According to r²SCAN, CuIn2GeO6 [#4] (remark: the magnetic order is undecided) has a maximum local moment m_max of 0.66 Bohr magnetons, a saturation magnetization of 0.03 T and an energy of the lowest non-ferromagnetic order relative to the ferromagnetic state of -8 meV per magnetic atom.

According to r2SCAN+U, Li8Mn3Sn4O15 [C2/m] has a magnetization M of 0.00 Bohr magnetons per atom.

According to r²SCAN, MnGeO4 [Pmma] has a calculated E_gap of 0.64 eV.

According to HSE06+D3, C28H2O10N28S4 [#2] has a calculated smallest direct gap of 3.39 eV, a volumetric mass density of 1.86 g cm⁻³ and an energy relative to the most stable decomposition products of 476 meV per atom.

At the r²SCAN level, Hf6MnCo9Si2 [#164] (remark: with spin-orbit coupling) shows an energy relative to the most stable decomposition products of 71 meV per atom.

At the r²SCAN level, Sr2Y2Se5 [#62] shows a magnetization M of 0.00 Bohr magnetons per atom.

According to HSE, Li3Mg2OsO6 [#70] has a ΔHf of -2.07 eV per atom.

According to r2SCAN+rVV10, Sn3NbTe5 [#8] has an atomic volume of 30.9 Å^3/atom.

According to r2SCAN+U+rVV10, CrTiF8 [#2] has a calculated smallest direct gap of 1.52 eV.

At the r²SCAN level, Ta5B4 [#191] (spin-unpolarized) shows a ΔHf of -0.76 eV per atom.

According to r²SCAN, Al4Ge3 [#10] has an atomic volume of 19.3 Å^3/atom.

According to r²SCAN, Ta2VN5 [#12] has a ΔHf of -1.06 eV per atom.

According to r2SCAN+U, InGaV2O6 [#62] has a volumetric mass density of 5.58 g cm⁻³ and an energy relative to the most stable decomposition products of 44 meV per atom.

According to r²SCAN, BaFeN2 [#64] has an atomic volume of 15.8 Å^3/atom.

At the r2SCAN+rVV10 level, chalcopyrite CdSiAs2 shows a ΔHf of -0.19 eV per atom. As measured, it has a formation enthalpy of -74.5 kJ/mol.

At the r²SCAN level, Mg5B2 [#140] shows a volumetric mass density of 1.97 g cm⁻³, an energy relative to the most stable decomposition products of 278 meV per atom, a cohesive energy of 2.79 eV per atom and a N(EF) of 0.33 per eV per atom.

At the HSE06+D3 level, LaCr3As3 [#11] shows a ΔHf of -0.71 eV per atom.

At the r2SCAN+DMFT at 600 K, paramagnetic level, KBa3La4V8O24 [#123] (double counting: following, bands: r2scan, kelvin: 600) shows a band gap of the paramagnetic state from DMFT of 0.0 eV, a maximum persistent local moment μ_loc (one Cartesian component, paramagnetic DMFT) of 0.82 Bohr magnetons and a largest DMFT instantaneous on-site magnetic moment (z component) of 1.69 Bohr magnetons.

According to r²SCAN, the SrCuN(1 0 1) surface [#131] has a workfunction of 2.89 eV.

According to r2SCAN+rVV10, TiV2S7 [#2] (remark: the magnetic order is undecided) has a magnetization M of 0.20 Bohr magnetons per atom.

According to r²SCAN, the YSiO2N(1 0 0) surface [#62] has an IP of 5.60 eV.

According to r²SCAN, Cr2Co4P3 [#174] has a volumetric mass density of 7.14 g cm⁻³, a cohesive energy of 4.51 eV per atom and a N(EF) of 0.313 per eV per atom.

According to r²SCAN, Cs4NaPbNS3 [P-1] has a magnetization M of 0.00 Bohr magnetons per atom.

At the r²SCAN level, Pt2Au2IrO5 [Pmn21] shows a ΔHf of -0.50 eV per atom.

According to r²SCAN, Sr2Y2O5 [P-3m1] has a ΔHf of -3.32 eV per atom.

According to r²SCAN, Ba3SrMg4F16 [#8] has a magnetization M of 0.00 Bohr magnetons per atom.

According to r²SCAN, FePd7Be8 [#214] has a volumetric mass density of 8.28 g cm⁻³, an energy relative to the most stable decomposition products of 37 meV per atom, a cohesive energy of 4.47 eV per atom and a N(EF) of 0.27 per eV per atom.

According to r²SCAN, Cu2Ga5O2N [#9] has a ΔHf of -0.83 eV per atom.

According to r²SCAN, ZrOsB4 [#55] has an atomic volume of 9.6 Å^3/atom.

At the r²SCAN level, WMo2N3 [P-62m] shows a magnetization M of 0.00 Bohr magnetons per atom.

According to r²SCAN, EuNb2V2 [I4/mmm] has a volumetric mass density of 7.74 g cm⁻³, an energy relative to the most stable decomposition products of 362 meV per atom, a cohesive energy of 4.55 eV per atom and a N(EF) of 1.26 per eV per atom.

At the GW (G0W0@r2SCAN) level, SrS3O9 [#5] shows a calculated E_gap of 6.96 eV.